Within the RPA on formation and cohesion (on r2SCAN's orbitals), Sc2Hf7N10 (P-1) is found to have a formation energy by the RPA of -1.85 eV per atom and a cohesive energy by the RPA of 7.11 eV per atom.
Within SCAN, Mn2GaN (manganese gallium nitride) (P63/mmc, no. 194) is found to have a net magnetic moment of 0.00 μB per atom.
Within r2SCAN meta-GGA, a (01-11)-oriented surface of LaCu3As2 (lanthanum copper arsenide) (P-3m1, no. 164) is found to have a work function of 3.75 eV.
Mg3Y2ONSe3Br (P21/m, no. 11) was studied in r2SCAN+rVV10, where its calculated band gap equals 2.13 eV.